Simulation summary

| Compound | Symmetry | Theory | Result |
|---|---|---|---|
| Ti2AuGa2 intermetallic | P4/mbm, #127 | r²SCAN | states at the Fermi level per eV per atom of its element (Ti 3d) 0.79; states at the Fermi level per eV per atom of its element (Au 5d) 0.092; states at the Fermi level per eV per atom of its element (Ga 4s) 0.009; states at the Fermi level per eV per atom of its element (Ga 4p) 0.11 |
| Y2Au6Ga intermetallic | P-3m1, #164 | r²SCAN | states at the Fermi level per eV per atom of its element (Y 4d) 0.75; states at the Fermi level per eV per atom of its element (Au 5d) 0.069; states at the Fermi level per eV per atom of its element (Ga 4s) 0.078; states at the Fermi level per eV per atom of its element (Ga 4p) 0.39 |
| Fe3Ni6Ge | P21/m | r²SCAN | states at the Fermi level per eV per atom of its element (Fe 3d) 0.61; states at the Fermi level per eV per atom of its element (Ni 3d) 0.56; states at the Fermi level per eV per atom of its element (Ge 4s) 0.055; states at the Fermi level per eV per atom of its element (Ge 4p) 0.25 |
| SrZn2Al3 intermetallic | P6/mmm, #191 | r²SCAN | states at the Fermi level per eV per atom of its element (Sr 4d) 0.46; states at the Fermi level per eV per atom of its element (Zn 3d) 0.015; states at the Fermi level per eV per atom of its element (Al 3p) 0.34 |
| Au8ZnAl2 intermetallic | C2/m, #12 | r²SCAN | states at the Fermi level per eV per atom of its element (Au 5d) 0.049; states at the Fermi level per eV per atom of its element (Zn 3d) 0.004; states at the Fermi level per eV per atom of its element (Al 3p) 0.26 |
| TaMoCo6 intermetallic | Pmm2, #25 | r²SCAN | states at the Fermi level per eV per atom of its element (Ta 5d) 0.33; states at the Fermi level per eV per atom of its element (Mo 4d) 0.53; states at the Fermi level per eV per atom of its element (Co 3d) 0.47 |
| Ge1 In4 Po1 Sb2 | I-42m, #121 | r2SCAN+rVV10 | states at the Fermi level per eV per atom of its element (In 5s) 0.00; states at the Fermi level per eV per atom of its element (In 5p) 0.001; states at the Fermi level per eV per atom of its element (Ge 4s) 0.00; states at the Fermi level per eV per atom of its element (Ge 4p) 0.003; states at the Fermi level per eV per atom of its element (Sb 5s) 0.00; states at the Fermi level per eV per atom of its element (Sb 5p) 0.003 |
| TiCoCu | Cmcm | r²SCAN | states at the Fermi level per eV per atom of its element (Ti 3d) 0.31; states at the Fermi level per eV per atom of its element (Co 3d) 0.21; states at the Fermi level per eV per atom of its element (Cu 3d) 0.053 |
| Ti3Pd7 intermetallic | C2/m, #12 | r²SCAN | states at the Fermi level per eV per atom of its element (Ti 3d) 1.19; states at the Fermi level per eV per atom of its element (Pd 4d) 0.18 |
| Sr2CuAu4Si3 | P-4m2 | r²SCAN | states at the Fermi level per eV per atom of its element (Sr 4d) 0.35; states at the Fermi level per eV per atom of its element (Cu 3d) 0.079; states at the Fermi level per eV per atom of its element (Au 5d) 0.11; states at the Fermi level per eV per atom of its element (Si 3p) 0.47 |
| LaAl2Ge2 | P-3m1 | r²SCAN | states at the Fermi level per eV per atom of its element (La 5d) 0.72; states at the Fermi level per eV per atom of its element (La 4f) 0.11; states at the Fermi level per eV per atom of its element (Al 3p) 0.13; states at the Fermi level per eV per atom of its element (Ge 4s) 0.043; states at the Fermi level per eV per atom of its element (Ge 4p) 0.13 |
| Sc4FeSe (scandium iron selenide) | Pnma, #62 | r²SCAN | states at the Fermi level per eV per atom of its element (Sc 3d) 0.73; states at the Fermi level per eV per atom of its element (Fe 3d) 0.36; states at the Fermi level per eV per atom of its element (Se 4p) 0.033 |